DFT results

* L12 Ag3Au (space group Pm-3m): PW91 (remark: doubtful: it includes the strain energy of another functional's geometry) enthalpy of mixing ΔH_mix with respect to pure Fm-3m gold and Fm-3m silver -45.75 meV per atom